{"compound": "lutetium scandium gallium oxide Lu₂ScGaO₆", "space_group": "P2₁/c", "method": "DFT-r2SCAN", "modulus of rigidity [GPa]": 91, "E-modulus [GPa]": 236}
{"compound": "Ga2OCl4", "space_group": "P-1", "system": "(1-31) surface", "method": "r2SCAN+rVV10", "γ_surf [J/m^2]": 0.15}